{"compound": "Al3Ta2", "space_group": "Fdd2", "method": "HISS+SOC", "density of states N(E) averaged over approximately EF ± 0.2 eV [states/eV per atom]": 0.454}
{"compound": "LiAuNb", "space_group": "Cmme", "method": "BLYP", "remark": "doubtful: it relaxed to a cell whose proportions differ from the given one's by over 8%", "atomic volume [A^3/atom]": 17.5}
{"compound": "CdGePAs", "space_group": "I212121", "method": "DFT (LDA)", "calculated min. direct gap [eV]": 0.349}
{"compound": "Zr2Pd", "space_group": "I4/mcm", "method": "BEEF-vdW", "density of states N(E) averaged over approximately EF ± 0.2 eV [states/eV per atom]": 1.258}
{"compound": "Bi2Ca", "space_group": "P21/m", "system": "on the lattice of CaSb2", "method": "DFT (PBEsol)", "nearest-neighbor distance averaged over all atoms [Å]": 3.132, "mean radius of the first coordination shell around the bismuth site [Å]": 3.203}
{"compound": "Sr2LaNbO6", "space_group": "Fm-3m", "method": "DD-r2SCANH+SOC", "calculated bandgap [eV]": 5.50}
{"compound": "CsNaO", "space_group": "P4/nmm", "method": "DFT (LDA)", "remark": "doubtful: it relaxed to a cell whose proportions differ from the given one's by over 8%", "hole eff. mass (directional harmonic avg.) [m0]": 1.307, "G_Hill [GPa]": 15.94, "VRH Young's modulus [GPa]": 41.04, "stiffness matrix element C11 [GPa]": 85.18, "stiffness matrix element C12 [GPa]": 11.37}
{"compound": "VTa5", "space_group": "P4/mmm", "method": "DFT (PBEsol)", "density of states N(E) averaged over approximately EF ± 0.2 eV [states/eV per atom]": 1.431}